* Tl3Cs2Br5 (#12), In_Tl center (6-fold site), sublattice concentration 1/9: PET-OMat-S (machine-learned potential) substitution energy 0.4 eV